Computed values

Zn4TeSSe2 (Pm) / WC / harmonic mean of the directional hole effective masses: 0.245 mₑ / mixing energy relative to Zn$_{2}$SSe and Zn$_{2}$TeSe in the Pmc21 structure: 24.31 meV/atom
CsBi$_{2}$F$_{7}$ (#65) / PBEsol / harmonic mean of the directional hole effective masses: 0.789 mₑ / Hill-averaged shear modulus G$_{H}$: 17.04 GPa / E$_{VRH}$: 45.88 GPa / Poisson's ratio (Hill): 0.347 / polycrystalline longitudinal elastic wave velocity v$_{l}$: 3.532 km s⁻¹
CsRbHOCl (#8) / PBEsol / harmonic mean of the directional hole effective masses: 2.202 mₑ / Hill-averaged shear modulus G$_{H}$: 6.64 GPa / E$_{VRH}$: 17.43 GPa / Poisson's ratio (Hill): 0.313 / polycrystalline longitudinal elastic wave velocity v$_{l}$: 2.643 km s⁻¹
Cu2HgSiTeS3 (Cm) / r2SCAN (remark: doubtful) / harmonic mean of the directional hole effective masses: 0.749 mₑ
BaSrSbCl (R3m) / PBEsol / harmonic mean of the directional hole effective masses: 0.509 mₑ / Hill-averaged shear modulus G$_{H}$: 11.34 GPa / E$_{VRH}$: 29.31 GPa / C11: 44.76 GPa / C12: 21.50 GPa / C13: 17.45 GPa
Li$_{2}$BaSrBi$_{2}$ (#164) / PBEsol / harmonic mean of the directional hole effective masses: 0.100 mₑ / Hill-averaged shear modulus G$_{H}$: 23.79 GPa / E$_{VRH}$: 56.68 GPa / C11: 70.66 GPa / C12: 11.83 GPa
Mg2AgGaSe4 (I-42m) / LDA / harmonic mean of the directional hole effective masses: 0.340 mₑ
LiAgHgBr$_{4}$ (#82) / SCAN+rVV10 / harmonic mean of the directional hole effective masses: 0.831 mₑ / mixing energy relative to Li$_{2}$HgBr$_{4}$ and Ag$_{2}$HgBr$_{4}$ in the I-4 structure: 2.540 meV/atom
In3Ga3P2As4 (Pm) / r2SCAN / harmonic mean of the directional hole effective masses: 0.105 mₑ / Hill-averaged shear modulus G$_{H}$: 38.49 GPa / E$_{VRH}$: 97.18 GPa / mixing energy relative to In$_{3}$PAs$_{2}$ and Ga$_{3}$PAs$_{2}$ in the Pm structure: 25.74 meV/atom / Poisson's ratio (Hill): 0.262 / Vickers hardness (empirical model): 5.813 GPa
Zn$_{3}$SiGe$_{2}$C$_{3}$S$_{3}$ (#157) / r2SCAN / harmonic mean of the directional hole effective masses: 0.519 mₑ
Ba$_{3}$Si$_{2}$GeO$_{9}$ (#166) / LDA / harmonic mean of the directional hole effective masses: 1.447 mₑ
Cs$_{2}$SrMnBr$_{6}$ (#164) / HISS (remark: doubtful) / harmonic mean of the directional hole effective masses: 2.167 mₑ
K$_{7}$NaO$_{4}$ (#44) / LMBJ (remark: doubtful) / harmonic mean of the directional hole effective masses: 4.746 mₑ
Be3ZnCd2Se3Te3 (P31m) / TASK / harmonic mean of the directional hole effective masses: 0.400 mₑ
BaPdO$_{3}$ (#186) / PBEsol (remark: doubtful) / harmonic mean of the directional hole effective masses: 3.163 mₑ
AcCuTeO6 (P312) / BEEF-vdW (remark: doubtful) / harmonic mean of the directional hole effective masses: 4.678 mₑ